compound, space group, case, method, remark, result
GaAlB2As4, Amm2, -, PBEsol, doubtful, mean electronic relative permittivity 12.28; long-wavelength refractive index (mean over directions) 3.504
BaMgBiF, P4/nmm, -2% biaxial strain parallel to (001), PBEsol, doubtful, mean electronic relative permittivity 8.241; long-wavelength refractive index (mean over directions) 2.871
CaInAlF6, P312, -, PBEsol, -, mean electronic relative permittivity 2.395; long-wavelength refractive index (mean over directions) 1.548; birefringence (extraordinary less ordinary index) -0.007
CaZn3SeTe3, R3m, -1.6% biaxial strain parallel to (0001), r²SCAN+D3(BJ)-ATM, -, mean electronic relative permittivity 6.535; long-wavelength refractive index (mean over directions) 2.557
Cs2Hg2Br2ICl3, Pm, -, PBEsol, -, mean electronic relative permittivity 3.263; long-wavelength refractive index (mean over directions) 1.806
Li2ZnBr2Cl2, Cmm2, -, PBEsol, -, mean electronic relative permittivity 2.968; long-wavelength refractive index (mean over directions) 1.723
Zn4As2IBr, I-4, -, PBEsol, doubtful, mean electronic relative permittivity 7.882; long-wavelength refractive index (mean over directions) 2.808
MgCdZn2O4, Amm2, -, PBEsol, doubtful, mean electronic relative permittivity 4.857; long-wavelength refractive index (mean over directions) 2.204
LaZnAsO, R-3m, -, PBEsol, doubtful, mean electronic relative permittivity 9.666; long-wavelength refractive index (mean over directions) 3.109
Cs3NaMoWO8, P3m1, -, r²SCAN+D3(BJ)-ATM, -, mean electronic relative permittivity 2.723; long-wavelength refractive index (mean over directions) 1.650; birefringence (extraordinary less ordinary index) 0.032
MgZnCd5Te7, Cm, at 3 GPa, PBEsol, doubtful, mean electronic relative permittivity 8.195; long-wavelength refractive index (mean over directions) 2.863
Sc3AuO6, P-1, -, SOGGA11, -, mean electronic relative permittivity 5.729; long-wavelength refractive index (mean over directions) 2.393
ordered Zn0.5Cd0.5At2, I-4, superlattice with 1/1 periodicity, PBEsol, -, mean electronic relative permittivity 5.778; long-wavelength refractive index (mean over directions) 2.404; birefringence (extraordinary less ordinary index) 0.037
CaZn7S5Se3, P3m1, -, PBEsol, -, mean electronic relative permittivity 6.272; long-wavelength refractive index (mean over directions) 2.504
K2CaZn2Te4, C2/m, -, PBEsol, doubtful, mean electronic relative permittivity 6.314; long-wavelength refractive index (mean over directions) 2.513
Na2In2SiGe3O12, P1, -, HLE16, -, mean electronic relative permittivity 2.821; long-wavelength refractive index (mean over directions) 1.680